{"formula": "MnMgF6", "sg": "R-3, No. 148", "xc": "r2SCAN+U and HSE06", "strongest infrared line wavenumber [cm^-1]": 612, "maximum IR mode intensity [km/mol]": 1200, "total infrared intensity [km/mol]": 2862, "maximum polar LO phonon wavenumber [cm^-1]": 743}
{"formula": "TiHfF6", "sg": "R-3m, No. 166", "xc": "r2SCAN+U and HSE06", "electronic contribution to the dielectric constant": 2.12, "lattice contribution to the static dielectric constant": 2.51, "refractive index n": 1.46, "birefringence Δn": 0.013, "optical reflectivity at photon energies below Eg": 0.035, "electronic polarizability αe [Å³ per formula unit]": 9.12}
{"formula": "Sn2InBi3Se8", "sg": "C2/m, No. 12", "xc": "r2SCAN + spin-orbit coupling", "remark": "The undoped crystal's own electrons and holes change the coefficient by 10 μV/K or more up to 10²⁰ per cm³ at 300 K, up to 10²⁰ at 600 K and up to 10²¹ at 900 K, and the second set's often at heavier doping and lower temperature too. Those values, of which some even have their sign reversed, hang on the gap, and on giving electrons and holes the same relaxation time. r2SCAN usually makes a gap too narrow. HSE06 gives these bands a gap of 0.08 eV", "intrinsic Seebeck coefficient at room temperature [uV/K]": -67, "intrinsic Seebeck coefficient at 600 K [uV/K]": -61, "intrinsic Seebeck coefficient at 900 K [uV/K]": -56}
{"formula": "Sr3Zn2P4", "sg": "C2/m", "case": "at 600 K", "xc": "r2SCAN meta-GGA", "phonon frequency below which 50% of the heat is carried [cm^-1]": 54, "phonon frequency below which 90% of the heat is carried [cm^-1]": 134}